DFT results

Formula & Space group & Case & Functional & Remark & Diffusion activation energy Q of Cu along [010] for net transport, not tracer diffusion, at 300 °C [eV] & log10 of the mass-transport (non-tracer) diffusion coefficient of Cu along the b axis in cm²/s at 100 °C & log10 of the mass-transport (non-tracer) diffusion coefficient of Cu along the b axis in cm²/s at 300 °C & log10 of the mass-transport (non-tracer) diffusion coefficient of Cu along the b axis in cm²/s at 400 °C \\
\hline
Cu3Al & No. 59 & 0.2 at.% Cu excess, a < b & RPBE + transition-state theory with r2SCAN vibrations & the same calculation in r2SCAN missed its lab check on diffusion in compounds; leaves out a mechanism that could be faster; a lower path may exist & 1.65 & -23.2 & -15.3 & -13.2 \\